Simulation summary

At the DFT (r2SCAN) level, the Mössbauer hyperfine parameters of 197Au in Ca<sub>2</sub>Pt<sub>3</sub>AuSi<sub>4</sub> in P-4m2 shows an Au quadrupole splitting of 0.47 mm/s, a principal component of the electric field gradient at the gold site of 4.39 ×10²¹ V/m² and an Au quadrupolar asymmetry parameter η<sub>Q</sub> of 0.00.
At the DFT (r2SCAN) level, the Mössbauer hyperfine parameters of 197Au in Ca<sub>3</sub>AuSi<sub>3</sub> in C2/m shows an Au quadrupole splitting of 4.87 mm/s, a principal component of the electric field gradient at the gold site of 45.9 ×10²¹ V/m² and an Au quadrupolar asymmetry parameter η<sub>Q</sub> of 0.01.
According to DFT (r2SCAN), the Mössbauer hyperfine parameters of 197Au in FeNiAu in Imm2 has an Au quadrupole splitting of -1.25 mm/s, a principal component of the electric field gradient at the gold site of -10.9 ×10²¹ V/m² and an Au quadrupolar asymmetry parameter η<sub>Q</sub> of 0.69.
At the DFT (r2SCAN) level, the Mössbauer hyperfine parameters of 193Ir in IrPdGe<sub>2</sub> in P2<sub>1</sub>/m shows an Ir quadrupole splitting of 2.01 mm/s, a principal component of the electric field gradient at the iridium site of 11.5 ×10²¹ V/m² and an Ir quadrupolar asymmetry parameter η<sub>Q</sub> of 0.92.
According to DFT (r2SCAN), the 193Ir Mössbauer spectrum of Ti3MoIr2 in Cmmm has an Ir quadrupole splitting of 2.83 mm/s, a principal component of the electric field gradient at the iridium site of 18.4 ×10²¹ V/m² and an Ir quadrupolar asymmetry parameter η<sub>Q</sub> of 0.03.
At the r2SCAN+rVV10 level, the Mössbauer hyperfine parameters of 197Au in AuSnBi<sub>2</sub> in P4/nmm shows an Au quadrupole splitting of -1.36 mm/s, a principal component of the electric field gradient at the gold site of -12.9 ×10²¹ V/m² and an Au quadrupolar asymmetry parameter η<sub>Q</sub> of 0.04.
According to DFT (r2SCAN), the Mössbauer hyperfine parameters of 193Ir in BaSrLa<sub>2</sub>Ir in P4/mmm has an Ir quadrupole splitting of -5.32 mm/s, a principal component of the electric field gradient at the iridium site of -34.5 ×10²¹ V/m² and an Ir quadrupolar asymmetry parameter η<sub>Q</sub> of 0.00.
According to r2SCAN+rVV10, Ir-193 Mossbauer data on Bi₂IrY₆ in P6̄2m has an Ir quadrupole splitting of 3.42 mm/s, a principal component of the electric field gradient at the iridium site of 22.2 ×10²¹ V/m² and an Ir quadrupolar asymmetry parameter η<sub>Q</sub> of 0.00.
At the DFT (r2SCAN) level, the Mössbauer hyperfine parameters of 193Ir in Sc<sub>4</sub>IrSb in P2<sub>1</sub>/m shows an Ir quadrupole splitting of -2.37 mm/s, a principal component of the electric field gradient at the iridium site of -14.7 ×10²¹ V/m² and an Ir quadrupolar asymmetry parameter η<sub>Q</sub> of 0.53.
According to DFT (r2SCAN), the Mössbauer hyperfine parameters of 193Ir in Sc<sub>3</sub>IrCu in Cmcm has an Ir quadrupole splitting of 0.12 mm/s, a principal component of the electric field gradient at the iridium site of 0.77 ×10²¹ V/m² and an Ir quadrupolar asymmetry parameter η<sub>Q</sub> of 0.45.
At the DFT (r2SCAN) level, the 197Au Mössbauer spectrum of Au2InGe in R-3m shows an Au quadrupole splitting of 0.54 mm/s, a principal component of the electric field gradient at the gold site of 5.13 ×10²¹ V/m² and an Au quadrupolar asymmetry parameter η<sub>Q</sub> of 0.00.
According to DFT (r2SCAN), the 197Au Mössbauer spectrum of CaCuAu in C2/m has an Au quadrupole splitting of 1.46 mm/s, a principal component of the electric field gradient at the gold site of 13.6 ×10²¹ V/m² and an Au quadrupolar asymmetry parameter η<sub>Q</sub> of 0.25.
At the DFT (r2SCAN) level, the Mössbauer hyperfine parameters of 197Au in Sr<sub>2</sub>NiAuAs<sub>2</sub> in P-6m2 shows an Au quadrupole splitting of 4.77 mm/s, a principal component of the electric field gradient at the gold site of 45.0 ×10²¹ V/m² and an Au quadrupolar asymmetry parameter η<sub>Q</sub> of 0.00.
According to DFT (r2SCAN), the 197Au Mössbauer spectrum of SrMg2AuZn in I4mm has an Au quadrupole splitting of -1.57 mm/s, a principal component of the electric field gradient at the gold site of -14.8 ×10²¹ V/m² and an Au quadrupolar asymmetry parameter η<sub>Q</sub> of 0.00.
At the DFT (r2SCAN) level, the Mössbauer hyperfine parameters of 197Au in TiAgAu<sub>2</sub> in P4/mmm shows an Au quadrupole splitting of -0.41 mm/s, a principal component of the electric field gradient at the gold site of -3.89 ×10²¹ V/m² and an Au quadrupolar asymmetry parameter η<sub>Q</sub> of 0.00.
According to DFT (r2SCAN), the Mössbauer hyperfine parameters of 193Ir in Hf<sub>3</sub>RhIr<sub>2</sub> in P4/mmm has an Ir quadrupole splitting of -1.51 mm/s, a principal component of the electric field gradient at the iridium site of -9.80 ×10²¹ V/m² and an Ir quadrupolar asymmetry parameter η<sub>Q</sub> of 0.00.
According to DFT (r2SCAN), the Mössbauer hyperfine parameters of 193Ir in Sr<sub>4</sub>IrZn in C2/c has an Ir quadrupole splitting of -2.77 mm/s, a principal component of the electric field gradient at the iridium site of -17.9 ×10²¹ V/m² and an Ir quadrupolar asymmetry parameter η<sub>Q</sub> of 0.02.
According to DFT (r2SCAN), the 197Au Mössbauer spectrum of Gd2YIrAu2In3 in Amm2 has an Au quadrupole splitting of 2.96 mm/s, a principal component of the electric field gradient at the gold site of 27.9 ×10²¹ V/m² and an Au quadrupolar asymmetry parameter η<sub>Q</sub> of 0.13.
According to DFT (r2SCAN), the Mössbauer hyperfine parameters of 197Au in Ti<sub>4</sub>Cu<sub>3</sub>Au in P4mm has an Au quadrupole splitting of -1.40 mm/s, a principal component of the electric field gradient at the gold site of -13.2 ×10²¹ V/m² and an Au quadrupolar asymmetry parameter η<sub>Q</sub> of 0.00.
According to DFT (r2SCAN), the Mössbauer hyperfine parameters of 197Au in Y<sub>3</sub>Pt<sub>2</sub>AuZn<sub>3</sub> in P-62m has an Au quadrupole splitting of 0.63 mm/s, a principal component of the electric field gradient at the gold site of 5.93 ×10²¹ V/m² and an Au quadrupolar asymmetry parameter η<sub>Q</sub> of 0.00.
According to DFT (r2SCAN), the Mössbauer hyperfine parameters of 193Ir in CaRhIrSi<sub>2</sub> in I-4m2 has an Ir quadrupole splitting of 0.53 mm/s, a principal component of the electric field gradient at the iridium site of 3.45 ×10²¹ V/m² and an Ir quadrupolar asymmetry parameter η<sub>Q</sub> of 0.00.
According to DFT (r2SCAN), the Mössbauer hyperfine parameters of 197Au in LaAuO<sub>3</sub> in P2<sub>1</sub>/m has an Au quadrupole splitting of 2.10 mm/s, a principal component of the electric field gradient at the gold site of 18.5 ×10²¹ V/m² and an Au quadrupolar asymmetry parameter η<sub>Q</sub> of 0.66.
According to r2SCAN+rVV10, the 197Au Mössbauer spectrum of KAu3SeS in P3m1 has an Au quadrupole splitting of -4.06 mm/s, a principal component of the electric field gradient at the gold site of -38.2 ×10²¹ V/m² and an Au quadrupolar asymmetry parameter η<sub>Q</sub> of 0.14.
At the r2SCAN+rVV10 level, the Mössbauer hyperfine parameters of 193Ir in Sr<sub>2</sub>RhIrSi<sub>2</sub> in P-4m2 shows an Ir quadrupole splitting of 1.13 mm/s, a principal component of the electric field gradient at the iridium site of 7.33 ×10²¹ V/m² and an Ir quadrupolar asymmetry parameter η<sub>Q</sub> of 0.00.